First-principles data

Compound; Symmetry; Theory; Result
tetragonal La2MgPd4Sn3; P-4m2, no. 115; r2SCAN meta-GGA; "La 5d contribution to N(E_F) in states per eV per La atom 0.81; La 4f contribution to N(E_F) in states per eV per La atom 0.081; Pd 4d contribution to N(E_F) in states per eV per Pd atom 0.24; Sn 5s contribution to N(E_F) in states per eV per Sn atom 0.033; Sn 5p contribution to N(E_F) in states per eV per Sn atom 0.54"
orthorhombic RuCuZnGa; Pmmm, no. 47; r2SCAN meta-GGA; "Ru 4d contribution to N(E_F) in states per eV per Ru atom 0.72; Cu 3d contribution to N(E_F) in states per eV per Cu atom 0.11; Zn 3d contribution to N(E_F) in states per eV per Zn atom 0.013; Ga 4s contribution to N(E_F) in states per eV per Ga atom 0.027; Ga 4p contribution to N(E_F) in states per eV per Ga atom 0.29"